DFT results

Sc(NO3)(H2O)5²⁺ (aq) (pentagonal bipyramidal, singlet, ligand bound by 2 O; ligand, in any protonation state: nitrate) was studied in B3LYP-D4/C-PCM with 12 explicit outer waters (remark: a species may have a lower form), where its mean bond length from Sc to the ligand's O equals 2.300 Å, its mean bond length from Sc to water equals 2.150 Å, its number of hydrogen bonds donated to the outer waters equals 10 and its number of hydrogen bonds accepted from the outer waters equals 2.